ζ-diniobium pentoxide, argon at an interstitial site (Ar(i)) by r2SCAN with HSE06 band edges (remark: a lower state may be missing; the carriers may be the host's own; the guest may have taken a host atom's site; such peaks were too low in GaN) → PL peak position for radiative electron capture by the +3 charge state 1.50 eV
low-cristobalite SiO2(101) carrying 4.9 single (Q³) SiOH groups per 100 Å², reaction O-Zr(NEtMe)3* + N2H4 → O-Zr(NEtMe)2(NHNH2)* + HNEtMe (co-reactant's ligand exchange; following O-H* + Zr(NEtMe)4 → O-Zr(NEtMe)3* + HNEtMe; the grafted Zr is bonded to one O and one OH of the surface), cell area 1.63 nm² by HSE06-D3(BJ)//r2SCAN+rVV10 → computed HOMO–LUMO gap of the thin slab before reaction (including surface states) 4.36 eV, position of the slab's highest filled level on the vacuum scale prior to the reaction step -5.38 eV, E_LUMO − E_vac of the slab before reaction -1.03 eV